cubic VBiO3 (Pm-3m), keeping the AlBiO3 lattice by PBEsol+DMFT -> largest long-lived d-shell local moment in the paramagnetic state 1.405 μB, instantaneous d-shell moment (maximum over sites) 1.975 μB, quasiparticle mass renormalisation 3.298
rhombohedral CsLaIn2Cl6 (R3) by DFT (PBEsol) (remark: without LO-TO splitting) -> highest phonon wavenumber at q = 0 (without LO–TO splitting) 238 cm⁻¹
trigonal TaW3S5Te3 (P3m1), (0001) in-plane biaxial strain of -2.25% by DFT-LDA -> DOS within ~0.4 eV of EF 0.234 states/eV per atom
cubic Be3HgS4 (P-43m), keeping the Be3HgSe4 lattice by r2SCAN meta-GGA -> hole effective mass (harmonic mean over directions) 0.493 m_0, Voigt–Reuss–Hill shear modulus 32.14 GPa, polycrystalline Young's modulus (Hill) 76.72 GPa, elastic constant C11 81.85 GPa, elastic constant C12 21.63 GPa